We ran transition-state theory on rev-vdW-DF2//r2SCAN+rVV10 on the reaction MoCl5 → MoCl4* + Cl* at a full inhibitor layer of (dimethylamino)trimethylsilane (bound by SiMe3(NMe2) → SiC3H9* + C2H6N*; 1.2 per nm²) on 0.50 ML O/W(110) in the (2×1) phase (3-fold hollow sites) (1.70 nm² surface unit cell, gas-phase pressure of 10 Pa) (remark: not checked against measurements; its electronic state is in doubt; the product can fall back, so it assumes a further step that takes 1 s; with estimated vibrations) and found that its base-10 logarithm of the per-site net rate in s⁻¹ at 250 °C, assuming no competing reactions is 4.1, its base-10 logarithm of the per-site net rate in s⁻¹ at 400 °C, assuming no competing reactions is 1.8 and its base-10 logarithm of the per-site net rate in s⁻¹ at 550 °C, assuming no competing reactions is -1.0. We ran transition-state theory on r2SCAN+rVV10 on the reaction SiMe3(NEt2) → SiMe3* + NEt2* (with one of the surface's OH pulled off it and onto the Si, so that the unit has no bond to the surface; SiMe3(NEt2) = (diethylamino)trimethylsilane) on amorphous HfO2 surface bearing 6.7 OH groups per nm² (1.19 nm² surface unit cell, gas-phase pressure of 10 Pa) (remark: this method missed its lab check on sticking probabilities; a product has no bond to the surface, and might desorb; one patch of a glass that a learned potential made; the product can fall back, so it assumes a further step that takes 1 s; with estimated vibrations) and found that its base-10 logarithm of the per-site net rate in s⁻¹ at 150 °C, assuming no competing reactions is -11.5, its base-10 logarithm of the per-site net rate in s⁻¹ at 250 °C, assuming no competing reactions is -12.2, its base-10 logarithm of the per-site net rate in s⁻¹ at 350 °C, assuming no competing reactions is -13.0 and its base-10 logarithm of the per-site net rate in s⁻¹ at 450 °C, assuming no competing reactions is -13.6. We ran transition-state theory on optB88-vdW//r2SCAN+rVV10 on the reaction [C6H6N]* + MoCl5 → Cl* + [C6H6N]MoCl4* at a full inhibitor layer of aniline (bound by aniline → C6H6N* + ½ H2; 3.7 per nm²) on pristine Cu(110) (1.08 nm² surface unit cell, gas-phase pressure of 10 Pa) (remark: not checked against measurements; a lower path may exist; an unconfirmed saddle; each molecule is taken to wait as the bound ion; the adsorbed precursor is ionized, so this holds only at about one per cell; the product can fall back, so it assumes a further step that takes 1 s; with estimated vibrations) and found that its base-10 logarithm of the per-site net rate in s⁻¹ at 250 °C, assuming no competing reactions is -3.6, its base-10 logarithm of the per-site net rate in s⁻¹ at 400 °C, assuming no competing reactions is -5.9 and its base-10 logarithm of the per-site net rate in s⁻¹ at 550 °C, assuming no competing reactions is -7.4. When the reaction C6H13S* + H2 → HexSH + H* at a full inhibitor layer of hexanethiol (bound by HexSH → C6H13S* + ½ H2; 5.6 per nm²) on bare TiN(100) surface (1.78 nm² surface unit cell, gas-phase pressure of 10 Pa) is calculated with transition-state theory on optB88-vdW//r2SCAN+rVV10 (remark: r2SCAN+rVV10 missed its lab check on layers' densities and losses; a higher saddle may lie on the way; with estimated vibrations), the base-10 logarithm of the per-site net rate in s⁻¹ at 150 °C, assuming no competing reactions is -20.2, the base-10 logarithm of the per-site net rate in s⁻¹ at 250 °C, assuming no competing reactions is -14.5, the base-10 logarithm of the per-site net rate in s⁻¹ at 350 °C, assuming no competing reactions is -10.6 and the base-10 logarithm of the per-site net rate in s⁻¹ at 450 °C, assuming no competing reactions is -7.9.